DFT results

Formula	Symmetry	Theory	Result
Cr5Te4Se4	C2/m	DFT-r2SCAN	equilibrium crystal shape (ECS) elongation 1.25; equilibrium morphology flatness 1.13; area fraction of the dominant facet family in the Wulff shape 57 %; average surface energy of the equilibrium crystal shape 0.43 J m⁻²; nanoparticle formation energy (size 5 nm) -0.521 eV per atom; ECS sphericity 0.85
tetragonal Mg2Ga4Ge (magnesium gallium germanide)	I4/mmm	r²SCAN+rVV10	equilibrium crystal shape (ECS) elongation 1.1; equilibrium morphology flatness 1; area fraction of the dominant facet family in the Wulff shape 42 %; average surface energy of the equilibrium crystal shape 0.83 J m⁻²; nanoparticle formation energy (size 5 nm) 0.023 eV per atom; ECS sphericity 0.95
cubic Mg-Pt-In compound Mg3Pt2In	Fd-3m	DFT-r2SCAN	equilibrium crystal shape (ECS) elongation 1; equilibrium morphology flatness 1; average surface energy of the equilibrium crystal shape 1.094 J m⁻²; nanoparticle formation energy (size 5 nm) -0.536 eV per atom; ECS sphericity 0.97
orthorhombic Ce-Rh-Ga compound CeRhGa3	Cmcm	DFT-r2SCAN	equilibrium crystal shape (ECS) elongation 1.09; equilibrium morphology flatness 1.037; area fraction of the dominant facet family in the Wulff shape 42 %; average surface energy of the equilibrium crystal shape 1.17 J m⁻²; nanoparticle formation energy (size 5 nm) -0.605 eV per atom; ECS sphericity 0.92